First-principles data

[rev-vdW-DF2] pristine Ir(111), band of the C-H stretch of CH3 bonded to N (the highest in wavenumber of 3 such; 2 modes per cell) at the reacting site before the step NMe2* + H* → HNMe2 (earlier: HNMe2 dissociates at a bond to H), 1.0 nm² supercell: d_avg of the bonds involved in the stretching mode = 1.106 Å
[rev-vdW-DF2] α-cristobalite SiO2(101) with a single-silanol density of 4.9 nm⁻², band of the C-C stretch of CH bonded to two C and Hf (mixed with the bend of CH bonded to two C and Hf; the higher in wavenumber of 2 such; 4 modes per cell) at the reacting site after the step O-H* + HfCp2Cl2 → O-Hf(C5H5)2Cl* + HCl, 1.6 nm² supercell (remark: the product may have lower forms): d_avg of the bonds involved in the stretching mode = 1.421 Å